DFT results

compound; symmetry; case; experiment; theory; result
2H-Si; -; ε_biax = +4.5% in the (0001) plane; unstrained Si (phase not stated): electron mass 0.19 m_e (smallest effective mass); SCC-DFTB (tight binding); CBM effective mass 0.05 m₀
CNZr2; C2/m; ε_biax = +1.2% in the (001) plane; -; PW91; calculated band gap 0.00 eV